Computed values

formula & system & functional & remark & result \\
\hline
CH$_{2}$CHCHC_ads on rhodium (111) & - & optB88-vdW//rev-vdW-DF2 & the same calculation in rev-vdW-DF2 missed its lab check & formation energy (against CH4(g) and H2(g)) 3.30 eV \\
gas-phase dissociation tBuSH⁺ → CH3C(CH2)(CH3)SH⁺ (rearranged) + H & parent molecule: tert-butanethiol & ωB97M-V//ωB97X-D3(BJ) & not checked against measurements & dissociation energy at 0 K 1.49 eV \\